Calculated properties

With r2SCAN, we obtain for fcc Ir (Fm-3m) (-1.6% biaxial strain in the (111) plane) an a-axis length of 3.816 Å, a mass per unit volume of 22.98 g cm⁻³, an average distance from each atom to its closest neighbor of 2.675 Å, a shortest Ir nearest-neighbour distance of 2.675 Å, a longest Ir–neighbour distance in the first coordination sphere of 2.721 Å and a strain perpendicular to the (111) plane of 0.908 %. As measured, unstrained Ir (Fm-3m) has a density of 22420 kg/m³, or 22.42 g/cm³ (at STP). As measured, unstrained Ir (fcc, Fm-3m) has a = 3.839 Å (synthetic). Calculations on Sr<sub>2</sub>PtCu<sub>3</sub> (R-3m) with MACE-MPA-0 (machine-learned potential) yield a Hill shear modulus of 24.39 GPa, an aggregate Young's modulus Y (VRH) of 64.93 GPa, a C11 of 92.55 GPa, a C12 of 46.06 GPa, a C13 of 48.08 GPa and a C33 of 108.9 GPa. Calculations on Be<sub>4</sub>SeO<sub>3</sub> (P-43m) with LDA yield a refractive index difference n<sub>e</sub> − n<sub>o</sub> of 0.000. With r2SCAN, we obtain for Al2PSb (Pmc21) an average volume per atom of 24.6 Å^3/atom.